Q: What does B2GP-PLYP-D3(BJ)//ωB97X-D3(BJ) give for the SnH(NH2)2⁻ + NH2 channel of dissociative attachment to SnH(NH2)3 in the gas phase (remark: not checked against measurements)?
A: The thermochemical onset at 0 K is 1.27 eV.

Q: What does B2GP-PLYP-D3(BJ)//ωB97X-D3(BJ) give for Rh(OH)2⁻ formation by electron attachment to gas-phase RhO(OH)2 with loss of a neutral oxygen atom (remark: not checked against measurements)?
A: The thermochemical onset at 0 K is 2.14 eV.

Q: What does ωB97M-V//ωB97X-D3(BJ) give for the gas-phase dissociative ionization e⁻ + Rh(MeCp)(C4H6) → Rh(MeCp) + 1,3-C4H6⁺ + 2 e⁻ (ligand: butadiene) (remark: not checked against measurements)?
A: The thermochemical onset at 0 K is 11.89 eV.

Q: What does r2SCAN-D4//ωB97X-D3(BJ) give for the gas-phase ion-pair formation e⁻ + Ti(C5Me5)(OMe) → Ti(C5Me5)⁺ + OCH3⁻ + e⁻ (remark: not checked against measurements)?
A: The thermochemical onset at 0 K is 8.60 eV.